Calculated properties

| Formula | Symmetry | System | Method | Remark | Theoretical bandgap energy [eV] | measured |
|---|---|---|---|---|---|---|
| UCr2 | Imma, No. 74 | - | GGA-PBEsol | - | 0.00 | - |
| Nb4Ir3Rh | Pmmm | - | r2SCAN+rVV10 | - | 0.00 | - |
| IrCu5 | R32 | -0.75% biaxial strain in the (10-10) plane | LDA | - | 0.00 | - |
| Ca8Co | Fm-3m, No. 225 | under uniaxial strain of +0.75% in the [110] direction | HSE12s | - | 0.00 | - |
| Cs4AuH3 | Fmmm | Fmmm order | TPSSh | - | 2.65 | - |
| Cu2HgSnTe4 | I-42m, No. 121 | (100) plane strained biaxially by +1.5% | GGA-PBEsol | - | 0.00 | - |
| FrK2Ag3Sb2 | R-3m, No. 166 | - | GGA-PBEsol | - | 0.97 | - |
| CoFe5 | Amm2, No. 38 | - | LDA | - | 0.00 | - |
| GdMnRuGe2 | I-4m2, No. 119 | - | GGA-PBEsol | not the ground state | 0.00 | - |
| SnSc6Te10 | R-3m, No. 166 | +3% equibiaxial strain in (0001), other strain components zero | LDA | - | 0.33 | - |
| Sc2FeGa4Sn2 | I4/mmm, No. 139 | (001) plane strained biaxially by +0.75% | HSE | - | 0.00 | - |
| rock-salt GaN | Fm-3m, No. 225 | (110) plane strained biaxially by -1.5% | r²SCAN | - | 1.14 | unstrained GaN (hexagonal): band gap = 3.4 eV (298 K, direct, approximate) |
| Rb3ReO4 | Imm2, No. 44 | under uniaxial strain of +1.2% in the [001] direction | r2SCAN0 | - | 4.06 | - |
| HgCd3S4 | R3m | - | HSE | - | 1.46 | - |
| Ru3CoNiAl5 | P4mm | at 4 GPa | r2SCAN+rVV10 | - | 0.00 | - |
| C2N4O4Se3 | C2/c, No. 15 | with the lattice vectors of C2N4O4S3 | rVV10 | - | 0.79 | - |
| LuAsO3 | R3m | - | TASK | - | 5.85 | - |
| Sc2ZrTiCo4 | P4/mmm | +3.6% biaxial strain in the (100) plane, other dimensions held | GGA-PBEsol | - | 0.00 | - |
| CrWMn2Rh12 | I4/mmm | - | v2-sregTM | - | 0.00 | - |
| RbUO3Cl | P2_1/m, No. 11 | - | GGA-PBEsol | - | 1.82 | - |
| Cs2LiFeCl6 | Fm-3m, No. 225 | - | r²SCAN | not the ground state | 1.47 | - |
| Mn3Ge | P6_3/mmc, No. 194 | - | HSE | - | 0.00 | Mn3Ge (phase not stated): band gap = 0 eV (a metal, no gap) |
| Ce2FeGe4 | Amm2, No. 38 | under uniaxial strain of -1% in the [100] direction | r²SCAN | - | 0.00 | - |
| Na2ScInCl6 | R3, No. 146 | ordering with R3 symmetry, 50% of pairs unlike | DD-RSH-CAM | - | 5.38 | - |
| TiTaFeIr | F-43m, No. 216 | - | r²SCAN | - | 0.00 | - |
| Ga2Al4P3Sb3 | P-4m2 | -1.2% biaxial strain in the (001) plane | rMGGAC | - | 1.21 | - |
| VPd5 | Cmmm | -0.8% biaxial strain in the (100) plane | PBEsol+DMFT | - | 0.00 | - |
| Ag2HgGeSe4 | Pmn21 | +1% biaxial strain in the (001) plane | GGA-PBEsol | - | 0.00 | - |
| CO2 | P4_2/mnm, No. 136 | pressure: 1.5 GPa | LC-ωPBE | - | 14.21 | - |
| NiAlCl6 | C2/m | +4.5% biaxial strain in the (100) plane, other dimensions held | HSE | - | 0.85 | - |
| W2MoS4Te2 | Cm, No. 8 | under uniaxial strain of -1% in the [010] direction | rev-vdW-DF2 | - | 0.74 | - |
| C6H10O6 | C2, No. 5 | pressure: 6 GPa | GW (G0W0 from HSE06) | - | 7.85 | - |